Computed values

Mg2Pb3S3Se2 in R-3m | PET-MAD-S 1.6 (machine-learned potential) | lowest Γ-point phonon frequency excluding acoustic modes (imaginary reported as negative): 33.98 cm-1
ScIn2N3 in No. 156 | PET-MAD-S 1.6 (machine-learned potential) | lowest Γ-point phonon frequency excluding acoustic modes (imaginary reported as negative): 74.23 cm-1
Rb2NaHgF6 in No. 87 | DFT-PBEsol | lowest Γ-point phonon frequency excluding acoustic modes (imaginary reported as negative): 32.04 cm-1
ZrIrAs in No. 189 | PET-MAD-S 1.6 (machine-learned potential) | lowest Γ-point phonon frequency excluding acoustic modes (imaginary reported as negative): 58.28 cm-1
Ti3RhZn2 in No. 99 | DFT-PBEsol | lowest Γ-point phonon frequency excluding acoustic modes (imaginary reported as negative): 125.4 cm-1
Ir2CoZn in No. 160 | DFT-PBEsol | lowest Γ-point phonon frequency excluding acoustic modes (imaginary reported as negative): 72.47 cm-1
Ag2CuAl2 in No. 44 | EAM (force field) (remark: doubtful: it relaxed to a cell whose proportions differ from the given one's by over 8%) | lowest Γ-point phonon frequency excluding acoustic modes (imaginary reported as negative): 75.23 cm-1
Cr2Ag2SbS6 in No. 12 | DFT-PBEsol | lowest Γ-point phonon frequency excluding acoustic modes (imaginary reported as negative): 18.45 cm-1
Nb4SnC2S in No. 187 | PET-OMat-S (machine-learned potential) | lowest Γ-point phonon frequency excluding acoustic modes (imaginary reported as negative): 81.26 cm-1
AgSO4 in No. 82 | MACE-MPA-0 (machine-learned potential) (remark: doubtful: it relaxed to a cell whose proportions differ from the given one's by over 8%) | lowest Γ-point phonon frequency excluding acoustic modes (imaginary reported as negative): 33.24 cm-1
Zr3Mn2Au in No. 123 | DFT-r2SCAN | lowest Γ-point phonon frequency excluding acoustic modes (imaginary reported as negative): 63.74 cm-1
Cs2LiFeCl6 in Fm-3m | DFT-PBEsol (remark: not the ground state) | lowest Γ-point phonon frequency excluding acoustic modes (imaginary reported as negative): 56.61 cm-1
HfTiSe4 in Imma | DFT-PBEsol | lowest Γ-point phonon frequency excluding acoustic modes (imaginary reported as negative): -55.63 cm-1
Ir4CoAl5 in No. 123 | DFT-PBEsol | lowest Γ-point phonon frequency excluding acoustic modes (imaginary reported as negative): 66.16 cm-1
Sc5GaTe4 in No. 87 | DFT-PBEsol | lowest Γ-point phonon frequency excluding acoustic modes (imaginary reported as negative): 58.42 cm-1
NaSrBi in No. 189 | DFT-PBEsol | lowest Γ-point phonon frequency excluding acoustic modes (imaginary reported as negative): 56.87 cm-1
SrMg2Ag in No. 63 | PET-OMAD-S (machine-learned potential) | lowest Γ-point phonon frequency excluding acoustic modes (imaginary reported as negative): 61.18 cm-1
NiAgCu2 in R3m | EAM (force field) | lowest Γ-point phonon frequency excluding acoustic modes (imaginary reported as negative): 53.56 cm-1
Zr2RuZn in No. 123 | DFT-PBEsol | lowest Γ-point phonon frequency excluding acoustic modes (imaginary reported as negative): 112.5 cm-1
Fe4Co4PtNi in No. 38 | DFT-PBEsol | lowest Γ-point phonon frequency excluding acoustic modes (imaginary reported as negative): 99.27 cm-1
Ti3Co2Al in No. 123 | MACE-MPA-0 (machine-learned potential) | lowest Γ-point phonon frequency excluding acoustic modes (imaginary reported as negative): 84.11 cm-1
La3Ag3In in No. 2 | SevenNet-0 (machine-learned potential) | lowest Γ-point phonon frequency excluding acoustic modes (imaginary reported as negative): 24.64 cm-1
LaPtGe2 in Cmcm | PET-OMAD-S (machine-learned potential) | lowest Γ-point phonon frequency excluding acoustic modes (imaginary reported as negative): -41.47 cm-1
Zr2V3Ir in No. 194 | DFT-PBEsol | lowest Γ-point phonon frequency excluding acoustic modes (imaginary reported as negative): 93.80 cm-1